Task: estimate the PBEsol on HSE06 geometries result for $\mathrm{H_{i}}$-$\mathrm{Sn_{Ge}}$ in zinc-blende Si$_{0.5}$Ge$_{0.5}$ (ordered alloy, q = 0, S = 1/2, approximately C_3v symmetry) (remark: this charge is never the stable one; sensitive to the k-mesh).
Answer: net spin magnetization summed over all Ge sites 0.39 electrons, net spin magnetization summed over all H sites 0.02 electrons, net spin magnetization summed over all Si sites 0.47 electrons and net spin magnetization summed over all Sn sites 0.12 electrons

Task: estimate the DFT-HSE06 result for $\mathrm{H_{i}}$-$\mathrm{V_{Ge}}$ in diamond-cubic Ge (lattice parameters fixed at measured values, defect charge 0, total spin 1/2, approximate point group Cs) (remark: probably depends on the cell's size; sensitive to the k-mesh).
Answer: net spin magnetization summed over all Ge sites 0.96 electrons and net spin magnetization summed over all H sites 0.03 electrons

Task: estimate the PBEsol on HSE06 geometries result for $\mathrm{P_{Ge}}$-$\mathrm{Hf_{Ge}}$ in alpha-quartz GeO$_{2}$ (space group P3$_{1}$21, no. 152) (q = 0, S = 1/2, approximately C1 symmetry) (remark: this charge is never the stable one).
Answer: net spin magnetization summed over all Ge sites 0.50 electrons, net spin magnetization summed over all Hf sites 0.01 electrons, net spin magnetization summed over all O sites 0.49 electrons and net spin magnetization summed over all P sites 0.00 electrons